N_O in a-InGaZnO4, at an O site originally bonded to Zn at 1.97 Å, Ga at 2.01 Å, In at 2.11 Å, In at 2.54 Å / HISS (remark: a learned potential made the glass; not checked against measurements, and a related check on crystals missed; a single hole may be bound too weakly; one site in one model) / E_c − ε(+1/0): 1.47 eV / E_c − ε(0/−1): 0.93 eV / ε(+1/0) − E_v: 1.92 eV / ε(0/−1) − E_v: 2.46 eV